DFT results

a T-phase (P42/nmc) ZrO$_2$ (110) film with 6 layers of metal ions and vacuum on both sides (3.6 × 3.6 × 5.2 Å cell setting, +1.5% equibiaxial strain, adsorbate-free, no symmetry breaking allowed) was studied in r2SCAN+rVV10 (remark: not checked against measurements; keeps its phase only while its symmetry is held), where its energy above the lowest structure found for this film equals 181 meV per cation.